Computed values

At the ωB97M-V/SMD//B3LYP-D4 level, the transition state in the aqueous cleavage of the Ti-N bond of TiF3-NH2 (a cluster model of the oxidised surface of a nitride of Ti) by acid hydrolysis with H3O⁺ (3 further explicit waters, etchant at 1 mol/L, hydrolysis; at this point: Ti-N breaks) shows a Wiberg bond index (WBI) for the Ti-N bond to the departing group of 0.07, an IAO charge on the central Ti atom of 1.67 e and a net atomic charge of the leaving N from IAO population analysis of -0.87 e.